trigonal ZrW2S6 [P3m1] by PBE+D3(BJ) (remark: doubtful) → electronic DOS in a window of about ±0.2 eV centered on the Fermi energy 0.141 states/eV per atom
rhombohedral lithium hexafluorovanadate(III) [R-3] by PBE → E_f -2.9 eV atom⁻¹
FePd3 [P4/mmm], on the lattice of FeCo3 by revPBE → electronic DOS in a window of about ±0.2 eV centered on the Fermi energy 0.902 states/eV per atom, mean Fermi velocity ⟨vF⟩ 4.316 10⁵ m/s, spin polarisation in the vicinity of the Fermi level 18.54 %, highest spin moment of any atom 2.345 μ_B [observed: unstrained FePd3 (AuCu3 type, Pm-3m): ordered moment = 2.73 μB (for Fe, literature value, atomic order possibly incomplete)]
orthorhombic V2Nb2CN3 [Cmmm] by PBEsol → electronic DOS in a window of about ±0.2 eV centered on the Fermi energy 0.571 states/eV per atom
In2GaSe3 [C2/m] by PBEsol+D3 → hole eff. mass (directional harmonic avg.) 0.234 m₀
AuInI4 [C2/m], at 3 GPa by MACE-MPA-0+D3(BJ) (machine-learned potential) → V/N 30 Å3/atom
Zr2N2S [P63/mmc], +2.25% shear strain between [1-100] and [11-20] by PBE → hole eff. mass (directional harmonic avg.) 0.477 m₀
orthorhombic Al4P3N [Amm2] by MACE-MPA-0 (machine-learned potential) (remark: without LO-TO splitting) → highest Γ-point phonon frequency 548 cm⁻¹
monoclinic Ta3Hf2C5 [C2/m], uniaxial strain ε = -3% along [010] by PBE → a 10.19 Å, lattice parameter b 4.414 Å, lattice constant c 7.204 Å, ρ 13.90 g/cm^3, nearest-neighbor distance averaged over all atoms 2.207 Å, minimum first-shell coordination distance d_min of Hf 2.207 Å
hexagonal CuCoV6 [P-6m2] by MACE-MPA-0 (machine-learned potential) → E_f 0.1 eV atom⁻¹
tetragonal Hf2PbBaO6 [P4/mmm] by SevenNet-l3i5 (machine-learned potential) → softest optical mode frequency at q = 0 (negative if unstable) -79.90 cm⁻¹
tetragonal MgKCsS2 [P-4m2] by PET-OMAD-S (machine-learned potential) (remark: without LO-TO splitting) → highest Γ-point phonon frequency 277 cm⁻¹